Calculated properties

crystal, space group, system, method, remark, result
(110)-oriented TaNbCo surface, #69, 6.4-Å-thick slab, DFT-PBEsol, -, calculated E_g 0.0 eV
Ca6LaTe8, #139, "neutral calcium-site vacancy, 30-atom supercell, elemental reference states", DFT-HSE06, doubtful: it includes the strain energy of another functional's geometry, defect formation energy 6.3 eV
SrNiGe2, #166, "neutral germanium antisite on the nickel site, 32-atom supercell", DFT-HSE06, -, electronic DOS in a window of about ±0.4 eV centered on the Fermi energy 0.245 states/eV per atom
D022 TaAl3, -, -, WC, -, electronic DOS in a window of about ±0.4 eV centered on the Fermi energy 0.185 states/eV per atom
TiTa2, #139, "tin substitutional on tantalum, 1 in every 18 substituted", DFT-r2SCAN, -, a 3.318 Å; unit-cell parameter c 9.707 Å; mean dopant–neighbour distance over the 14 closest atoms 3.076 Å; lattice volume change on a per-atom basis 0.460 %
(100)-oriented CrPd8 surface, #139, 8.2-Å-thick slab, DFT-PBEsol, not the ground state, calculated E_g 0.0 eV
(110)-oriented AgCu6 surface, #71, 4.2-Å-thick slab, DFT-r2SCAN, -, mean nearest-neighbour distance 2.492 Å; z_max − z_min of the slab's atomic positions 2.411 Å; minimum atomic pair distance r_min 2.458 Å
TiTa3Mn8, P3m1, "neutral Mn vacancy (site 4 of 4), 36-atom cell, from the pure elements", DFT-PBEsol, -, defect formation energy 2.6 eV
NaScP2S6, Fdd2, "Ge substituting for P, 25% Ge", DFT-PBEsol, doubtful, M_tot per cell 0.333 μ_B; largest on-site spin moment 0.048 μ_B
(10-10)-oriented Co3Zn surface, #166, 5.8-Å-thick slab, DFT-r2SCAN, -, work function 4.5 eV
(110)-oriented FeCo4 surface, #87, 13.2-Å-thick slab, DFT-PBEsol, -, magnetic moment 1.9 μB per atom
Fe6AlGe, #123, "arsenic substitutional on germanium, 1 in every 4 substituted", MACE-MPA-0 (machine-learned potential), -, ΔE_sub 0.3 eV
Bi4SnSiO10, #8, -, SevenNet-0+D3(BJ) (machine-learned potential), -, mean atomic volume 15 A^3/atom
Y2ScAu, #44, -, OFR2, doubtful: it includes the strain energy of another functional's geometry, E_f -0.4 eV atom⁻¹
(001)-oriented ScIrGa surface, #62, 11.2-Å-thick slab, DFT-r2SCAN, -, surface energy γ 2.0 J m⁻²
BiSF, #186, -, DFT-PBEsol, -, mean atomic volume 21 A^3/atom
(110)-oriented BeZnTe2 surface, #122, 8.3-Å-thick slab, DFT-PBEsol, -, surface energy γ 0.4 J m⁻²
Ga6AlAs4Sb3, #1, "neutral gallium antisite on the arsenic site (site 3 of 4), 28-atom supercell, elemental reference states", PET-OMat-S (machine-learned potential), -, defect formation energy 1.5 eV
Pt4PdZn5, #123, -, HISS, -, calculated E_g 0.0 eV
MgZn3Cd2S4Se2, P1, -, DFT-HSE06, -, mean atomic volume 23 A^3/atom
In3Ga4AsSb6, P1, "neutral In vacancy (site 2 of 3), 28-atom cell", DFT-r2SCAN, -, average outward relaxation of the first-neighbor shell around the defect -0.362 Å; largest displacement magnitude among host-lattice atoms 0.565 Å
TiV5Mo2, I4/mmm, -, HISS, -, calculated E_g 0.0 eV
AlGaN2, #156, -, rSCAN, -, calculated largest spacing between adjacent energy levels near the Fermi level 3.255 eV; calculated gap between the highest occupied and lowest unoccupied levels 3.255 eV
(010)-oriented Ga6PAs5 surface, #8, 11.9-Å-thick slab, HSE06@PBE, -, calculated smallest valence-to-conduction band gap at the same k-point 1.856 eV